Calculated properties

RPBE on r2SCAN geometries predicts that a Nb_Ir center in cubic IrAl (Pm3̄m, no. 221) (remark: not checked against measurements) has a solution energy (against bulk Nb and bulk Ir) of 2.07 eV.